First-principles data

TaSnBiO6 (P-31c)
functional: r2SCAN meta-GGA
shear modulus of elasticity: 64.8 GPa
E-modulus: 169 GPa
transverse contraction ratio: 0.31
theoretical density: 8.15 g/cc
incompressibility K: 137 GPa
A_U: 0.65